Computed values

We ran HSE06 on MgZnAsI [P3m1] and found that its calculated smallest valence-to-conduction band gap at the same k-point is 1.357 eV.
We ran HSE06@PBE on Sr2SnZrO6 (strontium tin zirconium oxide) [Amm2] (at 8 GPa) and found that its calculated smallest valence-to-conduction band gap at the same k-point is 4.949 eV.